Within r²SCAN+U, trigonal Fr₃V₃O₈ in P3̄m1 is found to have an energy separation to the next valence band of the same spin of 0.08 eV.
Within r²SCAN, tetragonal CmTeF in P4/nmm is found to have an occupation n_5p per Te atom of 4.4, a band center ε_5p − E_VBM of occupied Te states of -2.11 eV, an occupation n_2p per F atom of 5.5 and a band center ε_2p − E_VBM of occupied F states of -6.73 eV.
AgHgAt2 in P-1 was studied in r²SCAN+rVV10, where its E_form equals -0.16 eV per atom.
Ca3Ag2Sn2P4 in P-3m1 was studied in r²SCAN+rVV10 (remark: metallic, and in good metals electrons carry most of the heat), where its ratio of bulk modulus to shear modulus equals 2.37, its P-wave velocity V_P equals 4.18 km s⁻¹, its sound velocity v_T (shear mode) equals 2.17 km s⁻¹, its average speed of sound equals 2.43 km s⁻¹, its T_D equals 253 K and its amorphous limit of the lattice thermal conductivity equals 0.58 W m-1 K-1.
Within r²SCAN+rVV10, monoclinic Cr₂NbSe₆ in C2/m is found to have a net magnetization of 0.58 μ_B/atom.
orthorhombic Ca₃PdP₂ in Pnma was studied in r²SCAN, where its hole effective mass along the b axis equals 0.20 m0, its m_h* along a equals 2.8 m0 and its effective hole mass along the crystallographic c axis equals 11 m0.
tetragonal BaAu₂F₈ in I422 was studied in r²SCAN, where its elastic stiffness constant C11 equals 31.2 GPa, its elastic stiffness constant C12 equals 20.5 GPa, its elastic stiffness constant C13 equals 23.9 GPa, its elastic stiffness constant C33 equals 52.8 GPa, its elastic stiffness constant C44 equals 11.5 GPa and its elastic stiffness constant C66 equals 11.8 GPa.
tetragonal SrPtGa₃ in I4mm was studied in r²SCAN, where its E_form equals -0.74 eV per atom.